Simulation summary

Q: What does DFT (PBEsol) give for the (001) surface of VNbO4 in I41/a (7.6 Å film) (remark: doubtful: the cells may differ in a second way, such as a distortion that only some of them made, so their differences needn't come from the stated change)?
A: The surface energy is 0.67 J/m2.

Task: estimate the r2SCAN meta-GGA result for a neutral molybdenum vacancy defect (VMo) (next to 3 Se and 3 Te) in a sheet of ZrMo2Se4Te2 (27-atom supercell, referenced to the pure elements) (remark: doubtful: it includes the strain energy of another functional's geometry).
Answer: defect formation energy 3.16 eV

Task: estimate the DFT (PBEsol) result for a neutral Sn-on-Si antisite (site 7 of 7) in Sn8Si7C in P1 (32-atom cell).
Answer: density of states within about 0.4 eV of the Fermi level 0.195 states/eV per atom

Q: What does rigid-ion Morse (force field) give for Sr2ZnO3 in C2/c?
A: The volume is 15.3 Å³/atom.

Task: estimate the optB86b-vdW result for tetragonal PtPd3Ni4 in I4/mmm.
Answer: density of states within about 0.4 eV of the Fermi level 1.556 states/eV per atom, spin polarisation near the Fermi level -48.11 % and largest spin moment on one atom 0.736 μB

Q: What does HSE06 hybrid DFT give for substitutional scandium on the niobium site (ScNb) in tetragonal NbRh in P4/mmm (1 out of 16) (remark: doubtful: it includes the strain energy of another functional's geometry)?
A: The substitution energy is -0.65 eV.

Task: estimate the DFT-LDA result for a neutral copper-on-gallium antisite defect (CuGa) (site 3 of 3) in tetragonal Sr2IrCu3Ga4 in P-4m2 (30-atom supercell, referenced to the pure elements) (remark: doubtful: it includes the strain energy of another functional's geometry).
Answer: defect formation energy 1.52 eV

Task: estimate the DFT-LDA result for a sheet of trigonal ZnB2C8N8 in P-3m1 (1L).
Answer: electron affinity 4.80 eV